| crystal | case | method | remark | ⁶⁷Zn NMR quadrupolar coupling parameter C_Q [MHz] |
|---|---|---|---|---|
| amorphous InGaZnO4 (cooled at 270 K/ps) | Zn atom (bonded to 6 O; to 4 O without the defect; 2.86 Å from the defect) at interstitial H (charge -1; as H on metal; nearest metals Ga at 1.5 Å, Zn at 2.5 Å, In at 2.6 Å, Zn at 2.9 Å and In at 3.3 Å) | LAK on r2SCAN geometries | such values missed their lab check; a learned potential made the glass; usually not the lowest form at this charge | 11.8 |